DFT results

## Zr3Al4C6 in R-3m, (0001) facet, Al termination above C
DFT-r2SCAN results
work function: 4.29 eV

## Sr2ZnPdO5 in Cmc21, substitutional aluminum impurity at the zinc site (Al_Zn)
DFT-HSE06 results
transition level above valence band (+1/0): 1.42 eV
transition level below conduction band (+1/0): 0.50 eV

## pyrochlore LHO, oxygen-site vacancy (V_O), site 48f at 0.42 0.12 0.12
DFT-HSE06 results
transition level above valence band (+2/+1): 3.74 eV
transition level below conduction band (+2/+1): 2.24 eV
transition level above valence band (+1/0): 4.42 eV
transition level below conduction band (+1/0): 1.56 eV

## zinc monoxide (ZnO), silicon diffusing interstitially, q=+4
RPA+ on HSE06's orbitals results
remark: this method missed its lab check
migration barrier (within the (0 0 1) plane): 2.63 eV

## MgZnSeS in R3m, selenium-on-sulfur antisite (Se_S), in the growth that favours it most
r2SCAN with HSE06 band edges results
formation energy with Fermi level in mid gap: -0.07 eV

## PbBiO(AsO4) in C2/m, (11-1) surface, ending in Pb over O, from the bulk band edges
DFT-r2SCAN results
ionization energy: 5.89 eV

## RhTeAt in C2/m
r2SCAN+rVV10 results
energy above hull: 6 meV/atom
density: 8.39 g/cm³
formation energy with spin-orbit coupling: -0.268 eV/atom
states at Fermi level with spin-orbit coupling: 0.15 per eV per atom

## SnGe7Te8 in R3m, (11-20) facet, a half layer of Ge4Te4 termination above SnGe3Te4, from the bulk band edges
DFT-HSE06 results
ionization energy: 4.46 eV

## KPb2Br5 in I4/mcm, (101) surface, ending in half a plane of Br over Br and Pb, from the bulk band edges
r2SCAN+rVV10 results
ionization energy: 6.74 eV

## tau-manganese aluminum, dilute solid solution of ruthenium
DFT-r2SCAN results
remark: it replaces Mn
heat of solution at saturation: 0.47 eV
change of volume: -0.4 Å³ per solute atom
solute moment: 0.5 μB

## NaH2Cl in Cmcm
r2SCAN+rVV10 results
layer electron affinity: 0.42 eV
layer thickness between outermost nuclei: 4.98 Å
layer spacing in the crystal: 5.46 Å
shortest contact between layers: 2.30 Å

## Hg2CdTe3 in Cc, mercury-site vacancy (V_Hg), site 4a at 0 0.08 0, in the growth that favours it most
r2SCAN+rVV10 with HSE06 band edges results
remark: further charges may be stable
formation energy with Fermi level in mid gap: 1.13 eV

## CaZn3O4 in Cm, zinc-site vacancy (V_Zn), site 2a at 0.24 0 0.89
r2SCAN with HSE06 band edges results
remark: further charges may be stable
emission width at 300 K (electron capture at charge -1): 0.48 eV

## BeSiAsP in Cc, silicon-site vacancy (V_Si), in the growth that favours it most
r2SCAN with HSE06 band edges results
remark: further charges may be stable
formation energy with Fermi level at valence band top (charge -4): 9.96 eV

## praseodymium indate perovskite, substitutional magnesium impurity at the praseodymium site (Mg_Pr)
DFT-HSE06 results
remark: 4f levels left out
transition level above valence band (+1/-1): 0.67 eV
transition level below conduction band (+1/-1): 3.53 eV

## BiAl2Se4 in P4/nnc, interstitial hydrogen atom (H_i)
DD-RSH-CAM results
remark: further charges may be stable
transition level above valence band (+1/-1): 2.26 eV
transition level below conduction band (+1/-1): 1.04 eV

## monoclinic sodium metathioantimonite, substitutional nitrogen impurity at the sulfur site (N_S), in the growth that favours it most
r2SCAN with HSE06 band edges results
formation energy with Fermi level at valence band top (charge 0): 3.08 eV
formation energy with Fermi level at valence band top (charge -1): 3.10 eV

## CdGa4P4S in R3m, Ga vacancy, site 3a at 0 0 0.59
DFT-HSE06 results
remark: further charges may be stable
transition level above valence band (+1/0): 0.59 eV
transition level below conduction band (+1/0): 1.77 eV
transition level above valence band (0/-2): 0.77 eV
transition level below conduction band (0/-2): 1.59 eV
transition level above valence band (-2/-3): 1.25 eV
transition level below conduction band (-2/-3): 1.11 eV

## Ca2ThSi8O20 in I422, O vacancy, site 16k at 0.05 0.25 0.37
DFT-HSE06 results
remark: further charges may be stable
transition level above valence band (+2/0): 2.78 eV
transition level below conduction band (+2/0): 4.01 eV

## GeSi7 in P-43m, interstitial hydrogen atom (H_i)
r2SCAN with HSE06 band edges results
zero phonon line (hole capture at charge -1): 0.55 eV
relaxation energy (hole capture at charge -1): 0.41 eV

## Mg2ZnS3 in Cc, interstitial hydrogen atom (H_i), in the growth that favours it most
r2SCAN with HSE06 band edges results
formation energy with Fermi level at valence band top (charge +1): -0.19 eV
formation energy with Fermi level at valence band top (charge 0): 2.84 eV
formation energy with Fermi level at valence band top (charge -1): 4.46 eV

## silver(I) sulfite (Ag2SO3) in P21/c, substitutional fluorine impurity at the oxygen site (F_O), site 4e at 0.35 0.22 0.78, in the growth that favours it most
r2SCAN with HSE06 band edges results
formation energy with Fermi level at valence band top (charge +1): -0.42 eV
formation energy with Fermi level at valence band top (charge 0): 1.20 eV
formation energy with Fermi level at valence band top (charge -1): 3.19 eV

## struvite (NH4MgPO4·6H2O), substitutional thulium impurity at the magnesium site (Tm_Mg), in equilibrium with the phases into which the crystal would decompose
r2SCAN+rVV10 with HSE06 band edges results
formation energy with Fermi level at valence band top (charge +1): -1.76 eV
formation energy with Fermi level at valence band top (charge -1): 8.11 eV

## TaV2O6 in P42/mnm
DFT-r2SCAN results
states at Fermi level with spin-orbit coupling: 0.33 per eV per atom
cohesive energy with spin-orbit coupling: 6.59 eV/atom

## Cs3HgBr5 in Pnma, (010) surface, ending in Cs over Br, from the bulk band edges
DFT-HSE06 results
ionization energy: 5.40 eV

## Ca2SnO4 in Pbam, Nd on Ca's site
DFT-HSE06 results
remark: 4f levels left out
transition level above valence band (+1/0): 4.50 eV
transition level below conduction band (+1/0): 0.04 eV

## LiSi2B in P42/nmc, (001) facet, Li termination above Si, from the bulk band edges
DFT-r2SCAN results
electron affinity: 2.95 eV

## palladium(IV) oxide (PdO2) in P42/mnm
DFT-r2SCAN results
formation energy: -0.40 eV per atom

## Mg2B24C in P-4n2, P on C's site, in the growth that favours it most
r2SCAN with HSE06 band edges results
formation energy with Fermi level at valence band top (charge +1): -0.44 eV
formation energy with Fermi level at valence band top (charge 0): 2.90 eV

## In2Ti5N3 in R-3m, (0001) facet, Ti termination above N
DFT-r2SCAN results
work function: 4.81 eV

## alpha-neodymium metaborate, substitutional carbon impurity at the oxygen site (C_O), site 8f at 0.1 0.31 0.99
DFT-HSE06 results
remark: further charges may be stable; 4f levels left out
transition level above valence band (-1/-2): 3.99 eV
transition level below conduction band (-1/-2): 3.39 eV

## Cu2In2Te3S in C2, substitutional magnesium impurity at the copper site (Mg_Cu), in the growth that favours it most
r2SCAN+rVV10 with HSE06 band edges results
formation energy with Fermi level at valence band top (charge +1): 0.44 eV
formation energy with Fermi level at valence band top (charge 0): 1.42 eV
formation energy with Fermi level at valence band top (charge -1): 3.10 eV